{"formula": "the reaction IrCl(CO)* → IrCl* + CO* on Al/Ir-terminated IrAl(110) precovered with 4.9 I per nm²", "case": "1.02 nm² cell", "xc": "harmonic transition-state theory on rev-vdW-DF2", "remark": "this method missed its lab check on clean surfaces' barriers", "log10 of the forward rate constant in s⁻¹ (200 °C)": -5.1, "log10 of the forward rate constant in s⁻¹ (300 °C)": -1.9, "log10 of the forward rate constant in s⁻¹ (400 °C)": 0.3, "log10 of the backward rate constant in s⁻¹ (300 °C, per site at unit coverages)": -4.2}
{"formula": "reaction Ru(Me-amd)(CO)* → Ru(CO)* + Me-amd* on Ru(10-15) precovered with 11.8 O per nm²", "case": "1.35 nm² cell, Me-amd: N,N'-dimethylacetamidinate", "xc": "harmonic transition-state theory on optB88-vdW//rev-vdW-DF2", "remark": "the same calculation in rev-vdW-DF2 missed its lab check on clean surfaces' barriers; the saddle has no imaginary mode on a rigid slab; the search may have missed a lower arrangement of the layer; DFT didn't follow the whole path", "log10 of the forward rate constant in s⁻¹ (200 °C)": -3.4, "log10 of the forward rate constant in s⁻¹ (300 °C)": -1.0, "log10 of the forward rate constant in s⁻¹ (400 °C)": 0.8}
{"formula": "the reaction Hf(NH2)Br2* → Hf(HBr)(NH)Br* on Hf/N-terminated HfN(100)", "xc": "harmonic transition-state theory on rev-vdW-DF2", "remark": "this method missed its lab check on barriers; the path's real top is probably higher; probably too high; only an estimate, as no saddle converged", "log10 of the forward rate constant in s⁻¹ (200 °C)": -8.4, "log10 of the forward rate constant in s⁻¹ (300 °C)": -4.3, "log10 of the forward rate constant in s⁻¹ (400 °C)": -1.5, "log10 of the backward rate constant in s⁻¹ (300 °C)": 13.1}
{"formula": "COOH(ads) → CO(ads) + OH(ads) on Ni2Al3(10-11) with Al termination", "xc": "harmonic transition-state theory on r²SCAN+rVV10//rev-vdW-DF2", "remark": "the same calculation in rev-vdW-DF2 missed its lab check on barriers", "log10 of the forward rate constant in s⁻¹ (200 °C)": 6.4, "log10 of the forward rate constant in s⁻¹ (300 °C)": 7.5, "log10 of the forward rate constant in s⁻¹ (400 °C)": 8.3, "log10 of the backward rate constant in s⁻¹ (300 °C, per site at unit coverages)": -3.0}
{"formula": "reaction Ir(MeCp)(cod)* → Ir(MeCp)* + cod* on Ir(111) precovered with 5.0 O per nm²", "case": "1.61 nm² cell, cod: 1,5-cyclooctadiene", "xc": "harmonic transition-state theory on rev-vdW-DF2", "remark": "this method missed its lab check on clean surfaces' barriers; the barrier may be too high, as the path starts above the reactants' lowest state; DFT didn't follow the whole path; may be too fast, as any rise to the separated fragments isn't counted", "log10 of the forward rate constant in s⁻¹ (200 °C)": -9.5, "log10 of the forward rate constant in s⁻¹ (300 °C)": -5.5, "log10 of the forward rate constant in s⁻¹ (400 °C)": -2.7, "log10 of the reaction probability per collision from the gas (300 °C, if the layer doesn't block it)": -10.8}
{"formula": "reaction Rh(CH2CHCHCH2)(Cp)* → Rh(CH2CHCHCH2)* + (Cp)* on Rh(111) precovered with 10.2 O per nm²", "case": "slab cell with a surface area of 1.57 nm²", "xc": "harmonic transition-state theory on optB88-vdW//rev-vdW-DF2", "remark": "the same calculation in rev-vdW-DF2 missed its lab check on clean surfaces' barriers; an adsorbate's ring lies on the surface, and has nearly left its metal; the saddle has no imaginary mode on a rigid slab; may be too fast, as any rise to the separated fragments isn't counted", "log10 of the forward rate constant in s⁻¹ (200 °C)": 11.4, "log10 of the forward rate constant in s⁻¹ (300 °C)": 11.7, "log10 of the forward rate constant in s⁻¹ (400 °C)": 11.9}
{"formula": "the reaction NiCp(NO)* + H* → Ni(NO)* + CpH* on Ni-terminated δ-Ni2Si(100) (axes b < a < c)", "xc": "harmonic transition-state theory on optB88-vdW//rev-vdW-DF2", "remark": "the same calculation in rev-vdW-DF2 missed its lab check on barriers; an adsorbate's ring lies on the surface, and has nearly left its metal; the saddle is only one stage's, and another may be higher; DFT didn't follow the whole path", "log10 of the forward rate constant in s⁻¹ (200 °C, per site at unit coverages)": 6.1, "log10 of the forward rate constant in s⁻¹ (300 °C, per site at unit coverages)": 7.3, "log10 of the forward rate constant in s⁻¹ (400 °C, per site at unit coverages)": 8.1}
{"formula": "reaction Ti(N(CH3)2)3(Cp)* → Ti(N(CH3)2)3* + (Cp)* on Si-terminated C49-TiSi2(021) (axes a < c < b)", "xc": "harmonic transition-state theory on optB88-vdW//rev-vdW-DF2", "remark": "the same calculation in rev-vdW-DF2 missed its lab check on barriers; only an estimate, as no saddle converged", "log10 of the forward rate constant in s⁻¹ (200 °C)": 4.2, "log10 of the forward rate constant in s⁻¹ (300 °C)": 5.8, "log10 of the forward rate constant in s⁻¹ (400 °C)": 6.9, "log10 of the backward rate constant in s⁻¹ (300 °C, per site at unit coverages)": 1.1, "log10 of the reaction probability per collision from the gas (300 °C)": -3.9}
{"formula": "dissociation of AlH(CH3)2* into AlH(CH3)* and CH3* on the Al-terminated RuAl(100) slab precovered by CH3 at 6.5 per nm²", "case": "slab cell with a surface area of 1.07 nm²", "xc": "harmonic transition-state theory on rev-vdW-DF2", "remark": "this method missed its lab check on clean surfaces' barriers; the layer rearranges into a higher form than its reference, and a lower one may exist", "log10 of the forward rate constant in s⁻¹ (200 °C)": 2.5, "log10 of the forward rate constant in s⁻¹ (300 °C)": 4.4, "log10 of the forward rate constant in s⁻¹ (400 °C)": 5.8, "log10 of the backward rate constant in s⁻¹ (300 °C, per site at unit coverages)": 8.5, "log10 of the reaction probability per collision from the gas (300 °C, if the layer doesn't block it)": -5.4}
{"formula": "reaction ZrCpCl3* + Al(CH3)3* → Al(CH3)3Cl* + ZrCpCl2* on Al-terminated D023-ZrAl3(110)", "xc": "harmonic transition-state theory on RPBE//rev-vdW-DF2", "remark": "only an estimate, as no saddle converged", "log10 of the forward rate constant in s⁻¹ (200 °C, per site at unit coverages)": 4.5, "log10 of the forward rate constant in s⁻¹ (300 °C, per site at unit coverages)": 5.9, "log10 of the forward rate constant in s⁻¹ (400 °C, per site at unit coverages)": 6.9, "log10 of the backward rate constant in s⁻¹ (300 °C, per site at unit coverages)": 2.4}
{"formula": "surface reaction Co(CH3N(CH2)CH2CH2N(CH3)CH3)_ads → Co_ads + CH3N(CH2)CH2CH2N(CH3)CH3_ads on Co/Si-terminated CoSi2(110)", "xc": "harmonic transition-state theory on rev-vdW-DF2", "remark": "this method missed its lab check on barriers; an earlier saddle may be higher", "log10 of the forward rate constant in s⁻¹ (200 °C)": 7.8, "log10 of the forward rate constant in s⁻¹ (300 °C)": 8.7, "log10 of the forward rate constant in s⁻¹ (400 °C)": 9.3, "log10 of the backward rate constant in s⁻¹ (300 °C, per site at unit coverages)": 4.1}
{"formula": "the reaction Al(hfac)I2* → AlI2* + hfac* on Al/Cu-terminated η2-CuAl(001) (axes b < c < a)", "case": "hfac: hexafluoroacetylacetonate", "xc": "harmonic transition-state theory on r²SCAN+rVV10//rev-vdW-DF2", "remark": "the same calculation in rev-vdW-DF2 missed its lab check on barriers; DFT didn't follow the whole path", "log10 of the forward rate constant in s⁻¹ (200 °C)": 4.2, "log10 of the forward rate constant in s⁻¹ (300 °C)": 5.8, "log10 of the forward rate constant in s⁻¹ (400 °C)": 7.0, "log10 of the backward rate constant in s⁻¹ (300 °C, per site at unit coverages)": 8.1, "log10 of the reaction probability per collision from the gas (300 °C)": 0.0}
{"formula": "RhCl(CO)2* → Rh(CO)2* + Cl* step on RhSi(011) with Si termination, MnP prototype, axes b < a < c, and 7.6 I per nm² preadsorbed", "case": "slab cell with a surface area of 1.58 nm²", "xc": "harmonic transition-state theory on RPBE//rev-vdW-DF2", "remark": "the saddle is mainly another motion than the bond's breaking; may be too fast, as any rise to the separated fragments isn't counted", "log10 of the forward rate constant in s⁻¹ (200 °C)": -4.0, "log10 of the forward rate constant in s⁻¹ (300 °C)": -1.3, "log10 of the forward rate constant in s⁻¹ (400 °C)": 0.6}
{"formula": "the reaction MoH2Cp2* → MoH2(Cp)* + (Cp)* on Mo(321)", "xc": "harmonic transition-state theory on r²SCAN+rVV10//rev-vdW-DF2", "remark": "the same calculation in rev-vdW-DF2 missed its lab check on barriers; an adsorbate's ring lies on the surface, and has nearly left its metal; the saddle has no imaginary mode on a rigid slab; it probably has a faster way to split", "log10 of the forward rate constant in s⁻¹ (200 °C)": 12.5, "log10 of the forward rate constant in s⁻¹ (300 °C)": 12.6, "log10 of the forward rate constant in s⁻¹ (400 °C)": 12.6}
{"formula": "the reaction MoBr3* → MoBr2* + Br* on Si-terminated Mo5Si3(110)", "xc": "harmonic transition-state theory on r²SCAN+rVV10//rev-vdW-DF2", "remark": "the same calculation in rev-vdW-DF2 missed its lab check on barriers", "log10 of the forward rate constant in s⁻¹ (200 °C)": 7.4, "log10 of the forward rate constant in s⁻¹ (300 °C)": 8.2, "log10 of the forward rate constant in s⁻¹ (400 °C)": 8.8, "log10 of the backward rate constant in s⁻¹ (300 °C, per site at unit coverages)": 5.0}
{"formula": "the reaction AlClI* → AlCl* + I* on Al-terminated NiAl(100)", "xc": "harmonic transition-state theory on optB88-vdW//rev-vdW-DF2", "remark": "the same calculation in rev-vdW-DF2 missed its lab check on barriers; the saddle is mainly another motion than the bond's breaking", "log10 of the forward rate constant in s⁻¹ (200 °C)": 12.1, "log10 of the forward rate constant in s⁻¹ (300 °C)": 12.1, "log10 of the forward rate constant in s⁻¹ (400 °C)": 12.1, "log10 of the backward rate constant in s⁻¹ (300 °C, per site at unit coverages)": 6.5}
{"formula": "elementary step Si2Cl6* → SiCl2SiCl3* + Cl* on NbSi2(10-12) (Si termination) with N(CH3)2 pre-adsorbed at 3.3 per nm²", "case": "slab cell with a surface area of 1.53 nm²", "xc": "harmonic transition-state theory on r²SCAN+rVV10//rev-vdW-DF2", "remark": "the same calculation in rev-vdW-DF2 missed its lab check on clean surfaces' barriers; an adsorbed state may be short-lived; the layer rearranges into a higher form than its reference, and a lower one may exist; the search may have missed a lower arrangement of the layer; getting through the layer probably has a higher barrier; may be too fast, as any rise to the separated fragments isn't counted", "log10 of the forward rate constant in s⁻¹ (200 °C)": 11.9, "log10 of the forward rate constant in s⁻¹ (300 °C)": 11.9, "log10 of the forward rate constant in s⁻¹ (400 °C)": 12.0}
{"formula": "NHNH* dissociation to 2 NH* on Pt(111)", "xc": "harmonic transition-state theory on optB88-vdW//rev-vdW-DF2", "remark": "the same calculation in rev-vdW-DF2 missed its lab check on barriers", "log10 of the forward rate constant in s⁻¹ (200 °C)": -1.5, "log10 of the forward rate constant in s⁻¹ (300 °C)": 1.1, "log10 of the forward rate constant in s⁻¹ (400 °C)": 2.9, "log10 of the backward rate constant in s⁻¹ (300 °C, per site at unit coverages)": -9.3, "log10 of the reaction probability per collision from the gas (300 °C)": -3.7}
{"formula": "Pt(CH2CHCH2)(CH2CHCH)* → Pt(CH2CHCH2)* + CH2CHCH* on Si-terminated PtSi(011) (lattice parameters b < a < c)", "xc": "harmonic transition-state theory on r²SCAN+rVV10//rev-vdW-DF2", "remark": "the same calculation in rev-vdW-DF2 missed its lab check on barriers; the barrier may be far too high, as the path may not begin at the reactant's lowest pose", "log10 of the forward rate constant in s⁻¹ (200 °C)": 8.3, "log10 of the forward rate constant in s⁻¹ (300 °C)": 9.1, "log10 of the forward rate constant in s⁻¹ (400 °C)": 9.7, "log10 of the backward rate constant in s⁻¹ (300 °C, per site at unit coverages)": 5.5}
{"formula": "decomposition of adsorbed SiClOCH3 to adsorbed SiOCH3 and adsorbed Cl on silicon-terminated HfSi(210) (indexed with b < c < a)", "xc": "harmonic transition-state theory on optB88-vdW//rev-vdW-DF2", "remark": "the same calculation in rev-vdW-DF2 missed its lab check on barriers", "log10 of the forward rate constant in s⁻¹ (200 °C)": 12.5, "log10 of the forward rate constant in s⁻¹ (300 °C)": 12.6, "log10 of the forward rate constant in s⁻¹ (400 °C)": 12.6, "log10 of the backward rate constant in s⁻¹ (300 °C, per site at unit coverages)": 10.0}
{"formula": "dissociation of adsorbed CH3N(CH3)CH2CH into adsorbed N(CH3)2 and CH2CH on Ni/Si-terminated NiSi(010) (lattice parameters b < a < c)", "xc": "harmonic transition-state theory on RPBE//rev-vdW-DF2", "log10 of the forward rate constant in s⁻¹ (200 °C)": 4.6, "log10 of the forward rate constant in s⁻¹ (300 °C)": 6.3, "log10 of the forward rate constant in s⁻¹ (400 °C)": 7.5, "log10 of the backward rate constant in s⁻¹ (300 °C, per site at unit coverages)": 2.3}
{"formula": "SiH3Cl* → SiH3* + Cl* on Si-terminated Mo3Si(110) with 8.9 Si/nm² preadsorbed", "case": "slab cell with a surface area of 1.35 nm²", "xc": "harmonic transition-state theory on r²SCAN+rVV10//rev-vdW-DF2", "remark": "the same calculation in rev-vdW-DF2 missed its lab check on clean surfaces' barriers", "log10 of the forward rate constant in s⁻¹ (200 °C)": 6.8, "log10 of the forward rate constant in s⁻¹ (300 °C)": 7.6, "log10 of the forward rate constant in s⁻¹ (400 °C)": 8.1, "log10 of the backward rate constant in s⁻¹ (300 °C, per site at unit coverages)": -1.4, "log10 of the reaction probability per collision from the gas (300 °C)": -4.2}
{"formula": "the reaction Si2H6* → 2 SiH3* on Si-terminated tetragonal WSi2(112) precovered with 8.0 Cl per nm²", "case": "1.24 nm² cell", "xc": "harmonic transition-state theory on rev-vdW-DF2", "remark": "this method missed its lab check on clean surfaces' barriers; the surface itself rearranges; the layer has a lower arrangement that the search missed; may include a further rebuilding of the surface; no saddle, and the path may rise further", "log10 of the forward rate constant in s⁻¹ (200 °C)": -15.8, "log10 of the forward rate constant in s⁻¹ (300 °C)": -10.5, "log10 of the forward rate constant in s⁻¹ (400 °C)": -6.8}